Simulation summary

The reaction Cl* + H* → HCl(g) (recombinative desorption) at neighbouring atoms of two dimers in one row (Ge-Cl and Ge-H) on otherwise clean Ge(001)-2×1 having one Sb atom as dimer partner of the first atom (2.56 nm² cell) was studied in rev-vdW-DF2//r²SCAN+rVV10 (remark: r2SCAN+rVV10 missed its lab check on barriers; no saddle was found), where its E_act equals 1.68 eV.
Within HSE06-D3(BJ)//r²SCAN+rVV10, the reaction Ge2H6(g) → Ge2H5* + H* (dissociative adsorption) at the two atoms of one dimer (bare Si and bare Si) on otherwise H-covered Si(001)-2×1 (2.36 nm² cell) (remark: r2SCAN+rVV10 missed its lab check on barriers) is found to have an Ea from the adsorbed state of 0.23 eV, an apparent barrier referenced to separated reactants of -0.44 eV, an activation energy of the reverse reaction of 2.40 eV and an overall barrier height, largest energy difference between any state and a later, higher one of 0.23 eV.
Within HSE06-D3(BJ)//r²SCAN+rVV10, the reaction N-H* + Si2H6 → N-SiH2(SiH3)* + H2 on amorphous Si₃N₄ with surface densities of 4.3 NH₂ and 4.3 NH per nm² (1.16 nm² cell) (remark: r2SCAN+rVV10 missed its lab check on barriers; a lower path may exist; its edge-sharing tetrahedra may be unusually reactive; one patch of a glass that a learned potential made; the slab has a lower form) is found to have an activation barrier relative to the adsorbed state of 1.37 eV and a transition-state energy referenced to the reactants at infinite separation of 0.72 eV.
The reaction O-H* + MoO2Cl2 → O-MoO2Cl* + HCl on hydroxylated m-ZrO₂(-111) with 4.5 bridging OH/nm² (1.33 nm² cell) was studied in optB88-vdW//r²SCAN+rVV10 (remark: r2SCAN+rVV10 missed its lab check on barriers; a higher saddle may lie on the way; includes a rearrangement of the surface; the saddle covers only part of the step), where its activation barrier relative to the adsorbed state equals 0.52 eV.
Within RPBE//r²SCAN+rVV10, the ligand transfer F* + Hacac → acac* + HF, which hands acac to a top Al atom (originally bonded to 3 O and 3 F) on fluorinated α-Al₂O₃(0001) with 15.3 F/nm² (1.37 nm² cell) (remark: r2SCAN+rVV10 missed its lab check on barriers; a higher saddle may lie on the way; a lower path may exist; a surface atom is also pulled from its site; the saddle may be that of another motion) is found to have an Ea from the adsorbed state of 1.72 eV, an energy of the TS referenced to the separated reactants of 2.02 eV and an Ea,rev (from the adsorbed products) of 0.02 eV.
Within rev-vdW-DF2//r²SCAN+rVV10, the reaction OH* + BuSH → SBu* + H2O (BuSH = butanethiol) on a-HfO₂ (6.7 OH/nm²) (1.19 nm² cell) (remark: r2SCAN+rVV10 missed its lab check on barriers; a lower path may exist; one patch of a glass that a learned potential made) is found to have an activation barrier relative to the adsorbed state of 0.47 eV and a transition-state energy referenced to the reactants at infinite separation of -0.48 eV.
The reaction Si2H6(g) → SiH3* + SiH3* (dissociative adsorption) at the two atoms of one dimer (bare Si and bare Si) on otherwise H-covered Si(001)-2×1, with one Sb atom in the nearest like top site that isn't bonded to the site (no H on Sb, 2.36 nm² cell) was studied in RPBE//r²SCAN+rVV10 (remark: r2SCAN+rVV10 missed its lab check on barriers), where its Ea from the adsorbed state equals 0.53 eV, its apparent barrier referenced to separated reactants equals 0.65 eV, its activation energy of the reverse reaction equals 2.54 eV and its overall barrier height, largest energy difference between any state and a later, higher one equals 0.65 eV.
Within optB88-vdW//r²SCAN+rVV10, the reaction Ru(dmbd)(CO)3 → Ru(dmbd)(CO)2* + CO (Ru(dmbd)(CO)3 = tricarbonyl(2,3-dimethylbutadiene)ruthenium) on a-Ta₂O₅ (4.7 OH/nm²) (1.27 nm² cell) (remark: r2SCAN+rVV10 missed its lab check on barriers; one patch of a glass that a learned potential made; other bonds change too; the slab has a lower form) is found to have an activation barrier relative to the adsorbed state of 1.68 eV and a transition-state energy referenced to the reactants at infinite separation of 0.36 eV.
Within RPBE//r²SCAN+rVV10, the reaction C (adatom) + Ge (top layer) → C (top layer) + Ge (adatom) (an adatom's exchange into the top layer) on clean Si(001)-2×1, with its top layer of Ge (2.36 nm² cell) (remark: not checked against measurements) is found to have an E_act of 0.83 eV and an activation energy of the reverse reaction of 2.02 eV.
Within rev-vdW-DF2//r²SCAN+rVV10, the etch step *TiF2 + HF(g) → *TiF2-F + H (on 1 O) (HF splitting its H-F bond; once the site has reacted with 2 HF) on clean TiO₂-terminated (001) surface of tetragonal SrTiO₃ (1.21 nm² cell) (remark: not checked against measurements; a barrierless path may exist; a lower path may exist; the reference surface relaxed to a lower form) is found to have an Ea from an intermediate of 0.37 eV and an energy of the TS referenced to the separated reactants of -0.28 eV.
The reaction Si2H6(g) → Si2H5* + H* (dissociative adsorption) at the two atoms of one dimer (bare Ge and bare Ge) on 2×1 reconstruction of the clean Ge(001) surface (2.56 nm² cell) was studied in r²SCAN+rVV10 (remark: this method missed its lab check on barriers), where its Ea from the adsorbed state equals 0.49 eV, its apparent barrier referenced to separated reactants equals -0.06 eV, its activation energy of the reverse reaction equals 1.74 eV and its overall barrier height, largest energy difference between any state and a later, higher one equals 0.49 eV.
Within r²SCAN+rVV10, the reaction NH2* → NH* + H* (decomposition of an adsorbed fragment; the group's H moves to a surface Si atom that is two bonds from its site) at two neighbouring atoms of a step's edge (Si-NH2 and bare Si) on otherwise H-covered 4H-SiC(000-1) with bilayer steps (2.62 nm² cell) (remark: this method missed its lab check on barriers) is found to have an E_act of 1.74 eV and an activation energy of the reverse reaction of 0.81 eV.
Within rev-vdW-DF2//r²SCAN+rVV10, the etch step (*GeH)(*Si)2SiF + HF(g) + H2O(g) → (*GeH)(*Si)SiF2 + *SiH + H2O(g) (HF breaking the Si-Si back bond, with H2O as the proton's relay) on Si0.5Ge0.5(100)-(2×1), with one H on each dimer atom (at the Si that starts bonded to F at 1.62, Si at 2.35, Si at 2.36 and Ge at 2.46 Å, whose 2.36 Å bond breaks, 1.22 nm² cell) (remark: r2SCAN+rVV10 missed its lab check on barriers; one random arrangement of the alloy) is found to have an Ea (from the adsorbed state) of 1.17 eV, a ΔE‡ measured from the separated reactants of 0.30 eV and a reverse barrier height measured from the adsorbed product state of 1.45 eV.
The reaction [C2H2N3]* + MoCl5 → Cl* + [C2H2N3]MoCl4* at a full inhibitor layer of 1,2,4-triazole (bound by triazole → C2H2N3* + ½ H2; 5.6 per nm²) on bare TiN(100) slab (1.78 nm² cell) was studied in optB88-vdW//r²SCAN+rVV10 (remark: not checked against measurements; from a constrained structure, not a true saddle; its electronic state is in doubt), where its activation barrier relative to the adsorbed state equals 4.98 eV.
The reaction AsH3 → AsH2* + H* (with the H going to the surface's O, opening one of the surface's Si-O bonds) on dried amorphous SiO2, with strained, exposed Si and 1.4 free OH per nm² (1.45 nm² cell) was studied in optB88-vdW//r²SCAN+rVV10 (remark: r2SCAN+rVV10 missed its lab check on barriers; one patch of a glass that a learned potential made; the slab has a lower form), where its activation barrier relative to the adsorbed state equals 1.02 eV and its transition-state energy referenced to the reactants at infinite separation equals 0.61 eV.
Within rev-vdW-DF2//r²SCAN+rVV10, the reaction phenol → C6H5O* + H* (by C-H scission) on clean Ru(0001) (1.01 nm² cell) (remark: r2SCAN+rVV10 missed its lab check on barriers) is found to have an activation barrier relative to the adsorbed state of 0.83 eV and a transition-state energy referenced to the reactants at infinite separation of -1.65 eV.